{"compound": "AlGaO₈P₂", "space_group": "Cm", "method": "PET-MAD-S 1.6 (machine-learned potential)", "volume [Å³ per atom]": 11.0}